According to DFT (r2SCAN), hexagonal KSnS₂ [P6₃/mmc, hexagonal] (wavelength: 633, thickness: 10) has a polarization contrast in reflectance at 633 nm of 5 points.

At the r2SCAN with the gap of HSE06, with independent particles level, triclinic Al₈Ti₈Ta₅Nb₃O₄₈ [P1, triclinic] shows an optical constant k of the film at 193 nm of 1.16 and a film n at 193 nm of 2.26.

According to DFT (r2SCAN), Sc2TcH6 [Fm-3m] has a crystal density of 4.25 g/cc, a cohesive energy of 3.71 eV/atom and a N(E_F) of 0.32 per eV per atom.

At the derived from displacements and Berry phases for the dielectric response (r2SCAN) level, monoclinic nickel(II) metavanadate (NiV₂O₆) [P2₁/c, monoclinic] shows an ω_min of the polar optical modes of 131 1/cm.